We ran r2SCAN on a Ga atom (bonded to 4 O; to 5 O without the defect; 2.18 Å from the defect) at an O vacancy holding one H (charge +1; as H on metal; the missing O was bonded to 1 In, 1 Ga and 2 Zn; nearest metals Zn at 1.7 Å, Zn at 1.9 Å, Ga at 2.2 Å, In at 2.5 Å and Zn at 3.1 Å) in low-density a-InGaZnO₄ (ρ = 4.75 g/cm³) (remark: such values missed their lab check; a learned potential made the glass) and found that its C_Q(⁷¹Ga) is 32.1 MHz and its quadrupole asymmetry parameter η is 0.04.